DFT results

Formula & Symmetry & Theory & Volumetric mass density [g/cm^3] & E_hull (compound itself excluded from the hull) [meV atom⁻¹] & Cohesive energy per atom [eV per atom] & DOS at E_F [per eV per atom] \\
\hline
Fe₃Ni₄Zr₂ & C2/m, monoclinic & r2SCAN+rVV10 & 8.21 & 57 & 5.39 & 0.73 \\